compound, system, method, remark, isotropic ⁶⁹Ga hyperfine coupling a [MHz], axial ⁶⁹Ga hyperfine coupling b (A∥ = a + 2b) [MHz]
wurtzite GaN, "Ge_N, charge +2, spin 3/2, about C3v symmetry, nucleus: Ga with 3 N at 1.90 Å and 1 Ge at 2.41 Å, 2.41 Å from the atom with the most spin", DD-PBE0 on HSE06 geometries, the isotropic part lacks core polarization, -55.7, 15.1